Simulation summary

With CCSD(T)//ωB97X-D3(BJ), we obtain for the gas-phase dissociative ionization e⁻ + Te(vinyl)2 → Te(vinyl)⁺ + C2H3 + 2 e⁻ (remark: not checked against measurements) a 0 K thermochemical limit for the reaction of 10.87 eV.

With r2SCAN-D4//ωB97X-D3(BJ), we obtain for the electron-induced dipolar dissociation of gaseous MgHCl into H⁻ and MgCl⁺ (remark: not checked against measurements) a 0 K thermochemical limit for the reaction of 9.92 eV.

With ωB97M-V//ωB97X-D3(BJ), we obtain for the gas-phase dissociative electron attachment e⁻ + Ru(allyl)2 → Ru(allyl) + allyl⁻ (remark: not checked against measurements; a ground state's spin is unsure) a 0 K thermochemical limit for the reaction of 2.57 eV.

Calculations on the electron-induced dipolar dissociation of gaseous CHFI into F⁻ and CHI⁺ with ωB97M-V//ωB97X-D3(BJ) (remark: not checked against measurements) yield a 0 K thermochemical limit for the reaction of 10.15 eV.

Calculations on the gas-phase dissociative electron attachment e⁻ + BCl2(NHtBu) → BCl2⁻ + NHtBu with ωB97M-V//ωB97X-D3(BJ) (remark: not checked against measurements) yield a 0 K thermochemical limit for the reaction of 4.22 eV.

With ωB97M-V//ωB97X-D3(BJ), we obtain for the gas-phase dissociative electron attachment e⁻ + FeCl2 → FeCl⁻ + Cl (remark: not checked against measurements) a 0 K thermochemical limit for the reaction of 3.05 eV.

Calculations on the gas-phase dissociative ionization e⁻ + GeMeF2 → GeF2 + CH3⁺ + 2 e⁻ with r2SCAN-D4//ωB97X-D3(BJ) (remark: not checked against measurements) yield a 0 K thermochemical limit for the reaction of 11.17 eV.

With ωB97M-V//ωB97X-D3(BJ), we obtain for the gas-phase dissociative ionization e⁻ + GeMe3(dmae) → GeMe2(dmae) + CH3⁺ + 2 e⁻ (dmae: 2-dimethylaminoethoxo) (remark: not checked against measurements) a 0 K thermochemical limit for the reaction of 13.07 eV.

Calculations on the gas-phase dissociative ionization e⁻ + TaPhF4 → TaPhF3 + F⁺ + 2 e⁻ with ωB97M-V//ωB97X-D3(BJ) (remark: not checked against measurements) yield a 0 K thermochemical limit for the reaction of 23.54 eV.

With B2GP-PLYP-D3(BJ)//ωB97X-D3(BJ), we obtain for the gas-phase dissociative ionization e⁻ + Fe(dmbd)(CO)2 → Fe(CO)2 + dmbd⁺ + 2 e⁻ (dmbd: 2,3-dimethylbutadiene) (remark: not checked against measurements; a ground state's spin is unsure; spin-contaminated) a 0 K thermochemical limit for the reaction of 9.99 eV.

Calculations on the gas-phase dissociative electron attachment e⁻ + Ti(CF3)(OMe)3 → Ti(OMe)3 + CF3⁻ with r2SCAN-D4//ωB97X-D3(BJ) (remark: not checked against measurements) yield a 0 K thermochemical limit for the reaction of 1.15 eV.

With B2GP-PLYP-D3(BJ)//ωB97X-D3(BJ), we obtain for the gas-phase ion-pair formation e⁻ + W(CO)5(CNMe) → W(CO)5⁺ + CNMe⁻ (as loosely held pieces) + e⁻ (CNMe: methyl isocyanide) (remark: not checked against measurements) a 0 K thermochemical limit for the reaction of 10.89 eV.